Calculated properties

tetragonal La₂Pd₂Cd(101) surface (P4/mbm), t_film = 5.3 Å | DFT (PBEsol) | specific surface energy 1.1 J/m²
rhombohedral In₃Al₂AsSb₄(112̄0) surface (R3m), t_film = 6.7 Å | PET-OMat-S (machine-learned potential) | specific surface energy 0.4 J/m²
Al2O3 (R3m), (11-20) surface, 7.5 Å film | PET-OMAD-S (machine-learned potential) | specific surface energy 1.7 J/m²; vs expt.: Al2O3 (phase not stated): mean surface energy 0.905 J/m² (polycrystal)
MoSi2-type TaNi₂(110) surface, t_film = 4.5 Å | DFT (PBEsol) (remark: doubtful: it includes the strain energy of another functional's geometry) | specific surface energy 2.6 J/m²
tetragonal Na₄OBr₂(001) surface (I4/mmm), t_film = 7.3 Å | SevenNet-l3i5 (machine-learned potential) | specific surface energy 0.1 J/m²
FeAl (Pm-3m), (110) surface, 8.2 Å film | DFT (PBE) | specific surface energy 1.9 J/m²
trigonal InAl₂Sb₃(112̄0) surface (P3m1), t_film = 9.0 Å | DFT (PBE) | specific surface energy 0.4 J/m²
trigonal Mg₂SnZn₃S₃Se₃(101̄0) surface (P31m), t_film = 18.1 Å | PET-OMat-S+D3(BJ) (machine-learned potential) | specific surface energy 0.4 J/m²